DFT results

| Crystal | Case | Theory | Remark | -2/-3 trap level above the Al0.25Ga0.75As valence band edge [eV] | Thermodynamic transition level (-2/-3), energy below the conduction band edge of Al0.25Ga0.75As [eV] |
|---|---|---|---|---|---|
| an As vacancy near the interface of pseudomorphic Al0.25Ga0.75As on GaAs(001) | 9.2 Å into the GaAs from interface 1, at a site bonded to 4 Ga | HSE06 | one site in one model; a metastable level; the defect moves or rebonds away from this site; not converged with the cell's size; this method missed its lab check | 0.86 | 0.71 |